formula & symmetry & method & magnetic moment [μB per atom] \\
\hline
Bi2TaSbO8 & P-1 & HSE06 & 0.00 \\